DFT results

At the PBEsol level, Ta (Im-3m) (pure shear stress on the (110) plane in the [1-10] direction) shows a true shear stress (at 14% shear strain) of 5.73 GPa, a true shear stress (at 17.5% shear strain) of 7.36 GPa, a true shear stress (at 21% shear strain) of 8.56 GPa, a true shear stress (at 24.5% shear strain) of 10.0 GPa, a true shear stress (at 28% shear strain) of 11.1 GPa and a true shear stress (at 30.3% shear strain) of 11.3 GPa.
At the HSE06 level, wurtzite-type GaN with boron substituted on 20.8% of the cation sites (zero stress, one Ga38B10N48 special quasirandom structure (SQS), single-domain) (remark: not checked against measurements) shows an elastic constant C11 of 423 GPa, an elastic constant C12 of 144 GPa, an elastic constant C13 of 101 GPa, an elastic constant C33 of 422 GPa and an elastic constant C44 of 112 GPa.
According to ωB97X-D3(BJ), gaseous IrO (name: iridium monoxide) (remark: a ground state's spin is unsure) has a zero-point energy of 0.062 eV and a harmonic wavenumber of 1001 cm-1.
According to ωB97M-V/SMD//B3LYP-D4 with 12 explicit outer waters plus a DLPNO-CCSD(T) correction found without them, the aqueous equilibrium [Zn(H2O)6]²⁺ + C4H4NO2⁻ ⇌ [Zn(C4H4NO2)(H2O)5]⁺ + H2O (ligand, in any protonation state: succinimidate) (remark: the same calculation in ωB97M-V/SMD missed its lab check; the method's mean absolute error on like measurements is 2.3 log units; a structure keeps a stray imaginary mode) has a log10 of the binding constant at 25 °C of 4.5.